La5NS4(11-20) (space group R-3m, no. 166), 7.9 Å thick; PET-OMat-S (machine-learned potential); E_surf: 0.84 J m⁻²
K2MgH3F(100) (space group Immm, no. 71), 9.9 Å thick; HSE06 hybrid DFT; calculated minimum vertical band gap: 4.126 eV
ZrSnS3Te (space group P3m1, no. 156); HSE12; electronic DOS in a window of about ±0.4 eV centered on the Fermi energy: 0.085 states/eV per atom
hexagonal-diamond germanium (space group P63/mmc, no. 194), Bi(Ge), site fraction 1/48; GFN1-xTB (tight binding); calculated E_gap (HOMO-LUMO): 0.000 eV
magnesium cadmium zinc telluride MgCdZn4Te6 (space group Pmm2, no. 25), neutral v(Te) (site 5 of 6), 24-atom host supercell; r2SCAN meta-GGA; mean outward NN displacement Δr around the defect: -0.244 Å; largest atomic shift in the host crystal: 1.155 Å
strontium tin sulfide Sr2SnS3 (space group C2/c, no. 15); PET-OMat-S (machine-learned potential); enthalpy of formation: -1.57 eV/atom
intermetallic NbCr(110) (space group Pm-3m, no. 221), 10.8 Å thick; WC; electronic DOS in a window of about ±0.2 eV centered on the Fermi energy: 1.144 states/eV per atom
intermetallic Y2InSn2(100) (space group P4/mbm, no. 127), 15.4 Å thick; HISS; calculated energy band gap: 0.00 eV
intermetallic Co3CuAl2 (space group P4mm, no. 99), neutral v(Al) (next to 4 Al, 9 Co and 1 Cu), 24-site supercell, all Δμ = 0 relative to the elemental phases; PET-OMat-S (machine-learned potential); formation enthalpy: 2.98 eV
mercuric tungstate (space group C2/c, no. 15), Ga(Hg), site fraction 1/4; DFT (PBEsol); substitution energy E_sub: -1.39 eV
tantalum tungsten molybdenum phosphide TaW2MoP4 (space group P3m1, no. 156), Sb(P) (next to 3 Mo and 3 W), site fraction 1/16; r2SCAN meta-GGA; unit-cell parameter a: 3.278 Å; c-axis lattice parameter: 12.98 Å; average distance from the dopant site to its 6 nearest neighbors: 2.631 Å; ΔV_atom/V_atom: 2.306 %
CsNa2Bi (space group P-3m1), Te substituting for Bi, 1 in 8; r²SCAN+SOC; calculated E_gap (HOMO-LUMO): 0.000 eV